Computed values

At the r²SCAN+rVV10 level, ZrO2 (Pca2₁) (lattice-matched to the polar phase's (111) plane under 0% biaxial strain, in its own preferred orientation by energy) shows a mean qB(Zr) of 2.69 e and a mean qB(O) of -1.35 e.
At the r²SCAN+rVV10 level, m-ZrO2 (space group P21/c) with uncompensated oxygen vacancies at 1.56% of oxygen sites (pseudomorphic to the polar phase's (001) plane biaxially strained by +2%, adopting its own minimum-energy orientation, Zr32O63 cell) shows a mean qB(Zr) of 2.64 e and a mean qB(O) of -1.34 e.